First-principles data

orthorhombic ZnAs, (001) slab, film 7.6 angstroms in thickness by rev-vdW-DF2 → electron affinity 4.14 eV